r2SCAN run on cubic CoSi2 (Fm-3m), cubic fluorite phase, [221] tensile loading, zero lateral and shear stresses finished: d(Si–Si) (most elongated Si–Si bond, tensile strain ε = 10%) = 2.925 Å, d(Si–Si) (most elongated Si–Si bond, tensile strain ε = 12.5%) = 2.982 Å
HSE06 on r²SCAN geometries run on non-crystalline In-Ga oxide of metal composition In:Ga = 3:1, Ga atom (neighbours O at 1.81, 1.84 and 1.89 Å; nearest metal In at 2.95 Å; 1.78 Å from the defect) with the most spin in its sphere at an O vacancy (charge +1; the missing O was bonded to 3 In and 1 Ga; nearest metals Ga at 1.8 Å, In at 2.3 Å, In at 2.4 Å, In at 3.2 Å and In at 3.7 Å) (remark: a learned potential made the glass; it may ionize in a larger cell; this form is never the stable one in HSE06) finished: s-projected atomic spin population (PAW sphere) = 0.077 electrons, p-orbital spin population in the atom's PAW sphere = 0.079 electrons, d spin density integrated over the atom's PAW sphere = 0.011 electrons
PBEsol ΔSCF on r²SCAN+rVV10 geometries run on bare Rh(111), Cl atom (bonded to 3 Rh of the surface) of reacted SiMe2Cl2 (split into C2H6ClSi (on Rh) and Cl (on Rh)), coverage 1.01 per nm² (remark: not checked against measurements; other products may be lower) finished: core-level Cl 2p3/2 binding-energy shift (relative to Cl bonded to Si in gaseous SiMe2Cl2, after adding the adsorbate-free surface's work function) = -1.75 eV
ωB97X-D3(BJ) run on gaseous SiMe3(O2CH)⁻, doublet, anion of: (formato)trimethylsilane (remark: the ion is at best metastable) finished: Hirshfeld spin population on the formato ligand = 0.95
HSE06 (partly with r²SCAN force constants) + T-matrix and Boltzmann transport run on wurtzite BeO, magnesium substitutional on beryllium, charge state -2, free-carrier scattering neglected, defect concentration 1 × 10²⁰ cm⁻³, T = 300 K, RTA (remark: the same calculation in r2SCAN missed its lab check on dopants that give free carriers; the defect's scattering is probably a little low) finished: frequency up to which the spectral thermal conductivity integrates to 50% of κ_lat = 10 THz, phonon MFP at 50% thermal conductivity accumulation = 23 nm
LAK on r²SCAN geometries run on amorphous indium gallium zinc oxide with an atomic ratio of In:Ga:Zn = 2:1:2, O atom (bonded to 2 In and 2 Zn; 3.25 Å from the defect) at an O vacancy (charge +2; the missing O was bonded to 1 Ga and 3 Zn; nearest metals Ga at 1.8 Å, Zn at 2.0 Å, Zn at 2.2 Å, Zn at 2.7 Å and In at 3.6 Å) (remark: such values missed their lab check; a learned potential made the glass) finished: C_Q (e²qQ/h) of ¹⁷O = -2.10 MHz
r²SCAN+rVV10 run on H-terminated Si(111) with one H per top-layer Si atom, etch step (*Si)2SiF2 + HF(g) → (*Si)SiF3 + *SiH (HF breaking the Si-Si back bond; once the site has reacted with 1 HF), 1.15 nm² supercell finished: r(Si-F) at the TS, bond formed = 1.88 Å, r(Si-H) at the TS, bond formed = 1.84 Å, fluorine-hydrogen distance in the transition-state geometry, for the bond that breaks = 1.13 Å, Si-Si distance at the transition state, a bond that the reaction breaks = 2.69 Å, lower bound on ν‡, the imaginary frequency at the saddle point = 761 cm⁻¹
PBE0-D3(BJ) run on gaseous HfF4 finished: magnitude of the dipole moment = 0.00 D, E(HOMO) = -12.18 eV, computed ΔE_HOMO-LUMO = 11.22 eV, vibrational zero-point energy = 21.0 kJ mol⁻¹, S⦵(298 K) = 327 J/(mol K), harmonic wavenumber of the most intense infrared absorption = 661 cm⁻¹
harmonic transition-state theory on RPBE//rev-vdW-DF2 run on decomposition of surface-bound Mo(PF3)4 to surface-bound Mo(PF3)3 and PF3 on silicon-terminated tetragonal MoSi2(112) finished: 300 °C reverse rate constant per site at unit coverages, log10(k/s⁻¹) = 7.3
optB88-vdW//rev-vdW-DF2 run on the reaction H2O* → OH* + H* on Mo(110) precovered with 6.2 Br per nm², 1.12 nm² cell (remark: the same calculation in rev-vdW-DF2 missed its lab check on clean surfaces' barriers; any barrier to entering the layer is left out) finished: ETS − E(gas-phase reactant) = -0.07 eV
r²SCAN+rVV10 run on amorphous SiO2 slab bearing 4.1 OH per square nanometer of surface, band of the rock of SiH2 bonded to I and O (mixed with the skeletal bend at SiH2 bonded to I and O; twist of SiH2 bonded to I and O; one mode per cell) at the reacting site after the step O-H* + SiH2I2 → O-SiH2I* + HI, 1.5 nm² surface cell (remark: one small patch, and a learned potential made the glass; the product may have lower forms) finished: relative contribution of the named vibration to the band = 60 %
r²SCAN-D4/SMD//B3LYP-D4 run on HF + Si(OH)(OSiH3)3 reaction yielding SiH3(OH) + SiF(OH)(OSiH3)2 in water, in pure water, 1 M undissociated molecules, continuum solvation only (remark: checked against only a few measurements; the continuum hydrates HF too weakly) finished: ΔG of reaction (25 °C) = -29.9 kJ mol⁻¹
r2SCAN run on Pd2Al3 intermetallic (P-3m1), off-center Cl on Al's site, the 2d Al site (remark: not checked against measurements) finished: formation energy relative to the most stable Cl site in the extreme Pd-rich limit, where a native defect has zero formation energy = 0.51 eV, formation energy relative to the most stable Cl site in the extreme Al-rich limit, where a native defect has zero formation energy = 2.18 eV, relative formation energy of Cl (most stable site = 0) at chemical potentials midway between the two limits = 1.30 eV
PBE0-D3(BJ) run on gas-phase reaction Si(nPr)(OMe)3 → Si(OMe)3 + nPr finished: bond dissociation enthalpy at 298 K = 374.0 kJ mol⁻¹, reaction entropy ΔSr (298 K, 1 bar) = 197 J/(mol K)
r²SCAN-D4/SMD//B3LYP-D4 with no outer waters run on aqueous conversion of [MoO3(C2H3O2)(C2H4O2)]⁻ (distorted octahedral, singlet, ligand bound by 3 carboxyl O, protonated at carboxyl O) to [MoO2(C2H3O2)2(OH)]⁻ (octahedral, singlet, ligand bound by 3 carboxyl O), balanced by liquid water; ligand, in any protonation state: acetate (remark: not checked against measurements) finished: standard ΔG at 25 °C = -0.4 kJ mol⁻¹
binary-encounter-Bethe (BEB) theory on Hartree-Fock orbitals with an ωB97M-V threshold run on gaseous Cu(OEt), name: ethoxocopper (remark: not checked against measurements; Hartree-Fock's electronic state may differ from DFT's) finished: σ_ion (total, electron impact, 70 eV) = 9.90 Å², σ_ion (total, electron impact, 100 eV) = 10.2 Å², σ_ion (total, electron impact, 200 eV) = 9.03 Å², σ_ion (total, electron impact, 500 eV) = 5.95 Å², σ_ion (total, electron impact, 1000 eV) = 3.81 Å²
HSE06 on r²SCAN geometries run on low-density a-InGaZnO4 model with ρ = 4.75 g·cm⁻³, In atom (bonded to 5 O and 1 H; to 5 O without the defect; 2.04 Å from the defect) at an O vacancy holding one H (charge -1; as H on metal; the missing O was bonded to 2 In and 1 Ga; nearest metals Ga at 1.9 Å, In at 2.0 Å, In at 2.2 Å, Zn at 3.3 Å and Zn at 3.4 Å) (remark: such values missed their lab check, which had only other elements; a learned potential made the glass; the structure isn't a minimum in HSE06; metals trap two of the electrons, and in HSE06 such forms are almost never as stable as charge +1; the sign means little, as η is near 1) finished: indium-115 quadrupolar coupling C_Q = 191 MHz
r²SCAN+rVV10 run on pristine (100) surface of TiN, reaction [C4H9S]* + MoO2Br2 → Br* + [C4H9S]MoO2Br at a full inhibitor layer of butanethiol (bound by BuSH → C4H9S* + ½ H2; 5.6 per nm²), surface cell area 1.78 nm² (remark: not checked against measurements; other bonds change too; the reference layer relaxed to a lower form) finished: ΔE_rxn (separated reactants → separated products) = 0.83 eV
transition-state theory on ωB97M-V//r²SCAN+rVV10 run on amorphous Al2O3 surface bearing 7.2 OH groups per nm², tricarbonyl(trimethylenemethane)ruthenium adsorbed on a full inhibitor layer of acetic acid (bound by AcOH + OH* → C2H3O2* + H2O; 5.4 per nm²), less one molecule per cell,, surface cell area 1.11 nm² (remark: not checked against measurements; one patch of a glass that a learned potential made; the reference layer relaxed to a lower form; the slab has a lower form; with estimated vibrations) finished: base-10 logarithm of the rate constant for desorption of the intact molecule in s⁻¹ at 150 °C = 11.3, base-10 logarithm of the rate constant for desorption of the intact molecule in s⁻¹ at 250 °C = 12.5
harmonic transition-state theory on RPBE//rev-vdW-DF2 run on reaction Ru(chd)(CO)2* → Ru(CO)2* + chd* on Ru(10-15), chd: 1,3-cyclohexadiene (remark: the barrier may be far too high, as the path may not begin at the reactant's lowest pose) finished: log₁₀ of the forward rate constant kf (s⁻¹) at 200 °C = 7.6, log₁₀ of the forward rate constant kf (s⁻¹) at 300 °C = 8.8, log₁₀ of the forward rate constant kf (s⁻¹) at 400 °C = 9.6, 300 °C reverse rate constant per site at unit coverages, log10(k/s⁻¹) = 3.0
transition-state theory on optB88-vdW//r²SCAN+rVV10 run on amorphous HfO2 surface bearing 6.7 OH groups per nm², reaction O-[C5H13O2Si]* + Hf(OtBu)4 → O-Hf(OtBu)3* + [C5H13O2Si]OtBu* (Hf(OtBu)4 = tetrakis(tert-butoxo)hafnium) at a full inhibitor layer of trimethoxy(propyl)silane (bound by Si(nPr)(OMe)3 + H* → SiC5H13O2* + CH4O; 2.5 per nm²), less one molecule per cell,, A = 1.19 nm², P = 10 Pa (remark: not checked against measurements; an unconfirmed saddle; crowded by its periodic images; one patch of a glass that a learned potential made; the product can fall back, so it assumes a further step that takes 1 s; with estimated vibrations) finished: log₁₀ of the net reaction rate per surface site (s⁻¹) at 150 °C, side reactions ignored = -24.9, log₁₀ of the net reaction rate per surface site (s⁻¹) at 250 °C, side reactions ignored = -23.5, log₁₀ of the net reaction rate per surface site (s⁻¹) at 350 °C, side reactions ignored = -23.2
r²SCAN-D4//ωB97X-D3(BJ) run on the gas-phase abstraction Ru(cymene)(tmm) + H → Ru(cyclo[C(CH(CH2)(CH3))CHCHC(CH3)CHCH])(tmm) + H2, cymene: p-cymene, tmm: trimethylenemethane (remark: the same calculation in ωB97M-V missed its lab check on activation energies) finished: 298 K activation enthalpy for the doublet channel measured from the separated-reactant asymptote = 8.1 kJ mol⁻¹
ωB97M-V//ωB97X-D3(BJ) run on gas-phase dissociation AsH(iPr)⁻ → As(iPr) + H⁻ (remark: not checked against measurements) finished: energy of dissociation at 0 K = 3.19 eV
DD-RSH-CAM run on monoclinic As2Se3 (P21/c), Al on As's site, on the 4e site with 3 Se neighbours at a mean 2.42 Å finished: d_min(Al–Se), q = 0 = 2.36 Å, off-center displacement of Al (charge state 0) = 0.53 Å, d_min(Al–Se), q = -2 = 2.37 Å, off-center displacement of Al (charge state -2) = 0.25 Å